Computed values

gaseous RuH(iPr-amd)(CO)2⁻, doublet, anion of: dicarbonyl(N,N'-diisopropylacetamidinato)hydridoruthenium / ωB97X-D3(BJ) / largest C-Ru-H angle 88 degrees / smallest C-Ru-N angle 105 degrees / largest C-Ru-N angle 156 degrees / smallest H-Ru-N angle 100 degrees / largest H-Ru-N angle 158 degrees / N-Ru-N angle 60 degrees